First-principles data

* HgZn₃O₄ (Pmn2₁, #31): HSE06 formation energy -1.17 eV per atom
* SrNiGa₂Ge (I4mm, #107): r²SCAN formation energy -0.50 eV per atom